| formula | space group | method | average DOS within approximately ±0.2 eV of the Fermi level [states/eV per atom] |
|---|---|---|---|
| ZrAlN2 | P-3m1 | LDA (VWN) | 0.248 |